First-principles data

AlNi7 (No. 139)
functional: DFT (r2SCAN)
lattice constant a: 3.502 Å
lattice constant c: 14.03 Å
density: 8.450 g/cm³
mean distance to the nearest neighbour: 2.450 Å
shortest distance between two atoms: 2.441 Å

HfMg2O4 (No. 227)
functional: DFT (r2SCAN)
lattice constant a: 8.582 Å

L12 TaCo3 (Pm-3m)
functional: DFT (r2SCAN)
lattice constant a: 3.601 Å
measured: a = 3.647 Å (α, fcc)

CrTiHfN3 (P3m1)
functional: DFT (r2SCAN)
remark: not the ground state
lattice constant a: 3.073 Å
lattice constant c: 7.366 Å

Cu2ZnSiS4 (Pmn21), Ta substituting for Cu, 12.5% Ta
functional: DFT (r2SCAN)
lattice constant a: 7.356 Å
lattice constant b: 6.492 Å
lattice constant c: 6.122 Å
mean distance from the doped site to its 4 nearest neighbours: 2.395 Å
change in volume per atom: 2.010 %

SeTeZn2 (No. 8), bismuth dopant on a tellurium site (Bi_Te) (site 2 of 3), substituted fraction x = 1/9
functional: DFT (r2SCAN)
lattice constant a: 15.58 Å
lattice constant b: 4.100 Å
lattice constant c: 10.00 Å
mean distance from the doped site to its 4 nearest neighbours: 2.659 Å
change in volume per atom: 0.249 %

In2MnO8Te (No. 65)
functional: DFT (r2SCAN)
lattice constant a: 6.568 Å
lattice constant b: 6.905 Å
lattice constant c: 6.194 Å

AsGa2In2Sb3 (No. 156), selenium dopant on an arsenic site (Se_As), substituted fraction x = 1/4
functional: DFT (r2SCAN)
lattice constant a: 4.439 Å
lattice constant c: 14.46 Å
change in volume per atom: 1.183 %

Cu2Ni6Pb11Sn (No. 6)
functional: DFT (r2SCAN)
lattice constant a: 7.629 Å
lattice constant b: 4.376 Å
lattice constant c: 13.12 Å
density: 11.12 g/cm³
mean distance to the nearest neighbour: 2.668 Å
β of the conventional cell: 101.1 °

Ag7In (No. 225), cadmium dopant on an indium site (Cd_In), substituted fraction x = 1/4
functional: DFT (r2SCAN)
lattice constant a: 8.283 Å
mean distance from the doped site to its 12 nearest neighbours: 2.919 Å
change in volume per atom: -0.193 %

lanthanum fluoride sulfide (No. 62)
functional: DFT (r2SCAN)
lattice constant a: 6.931 Å
lattice constant b: 4.215 Å
lattice constant c: 9.293 Å

Co2MgNb (No. 225)
functional: DFT (r2SCAN)
lattice constant a: 6.024 Å
density: 7.144 g/cm³
mean distance to the nearest neighbour: 2.608 Å
shortest distance between two atoms: 2.608 Å